Q: What does HSE06-D3//r2SCAN+rVV10 give for AsH3 adsorbed on amorphous SiO2 with 4.1 OH per nm² (coverage 0.69 per nm², intact) (remark: the same calculation in r2SCAN+rVV10 missed its lab check; one small patch, and a learned potential made the glass; the surface is metastable, as it has a lower form)?
A: The adsorption energy, negative when adsorption is favourable is -0.54 eV.

Q: What does rev-vdW-DF2 give for AlH2(acac)* on Mo(110) (acac: acetylacetonate) (remark: this method missed its lab check; some starts fell apart, so it may be short-lived)?
A: The surface binding energy of the adsorbate, E_b (negative if bound) is -3.52 eV and the ΔE_f [Al(s), CH4(g), H2O(g), H2(g) reference] is 0.71 eV.

Task: estimate the ωB97M-V//r2SCAN+rVV10 result for Si2Cl6 on F- and NH-terminated β-Si3N4(0001) (6.0 and 6.0 per nm², respectively) (intact molecule, surface coverage 0.67 nm^-2) (remark: not checked against measurements).
Answer: adsorption energy, negative when adsorption is favourable -0.66 eV

Task: estimate the r2SCAN+rVV10 result for Zr(NMe2)4 adsorbed on bare Si(100), with buckled dimers (p(2×2)) (coverage 0.85 per nm², intact) (remark: this method missed its lab check).
Answer: adsorption energy, negative when adsorption is favourable -4.44 eV

Q: What does HSE06-D3//r2SCAN+rVV10 give for atomic Cl adsorbed on Ge(100)-(2×1), with one Cl on each dimer atom (coverage of 0.78 nm⁻²) (remark: not checked against measurements; a self-trapped state could be lower; the gap nearly closes, so it's sensitive to the cell and method; a bond of the surface opens)?
A: The adsorption energy, negative when adsorption is favourable is -1.35 eV and the binding energy relative to ½ Cl2 (negative = more stable than ½ Cl2) is -0.04 eV.

Q: What does r2SCAN+rVV10 give for Ti(OMe)4 adsorbed on bare Co(0001) (intact molecule, surface coverage 0.68 nm^-2) (remark: this method missed its lab check; counts from the monomer, though the vapour can be largely dimers)?
A: The adsorption energy, negative when adsorption is favourable is -2.09 eV.

Q: What does r2SCAN+rVV10 give for the SF4/α-Al2O3(0001) adsorption system, fluorinated surface with 15.3 bridging fluorine atoms/nm² (intact molecule, surface coverage 0.73 nm^-2) (remark: not checked against measurements)?
A: The adsorption energy, negative when adsorption is favourable is -0.28 eV.

Task: estimate the rev-vdW-DF2 result for Si-terminated hexagonal MoSi2(10-11) with adsorbed SiF4 (remark: this method missed its lab check).
Answer: surface binding energy of the adsorbate, E_b (negative if bound) -0.22 eV and E_form (ref. HF(g), SiH4(g), H2(g)) -5.37 eV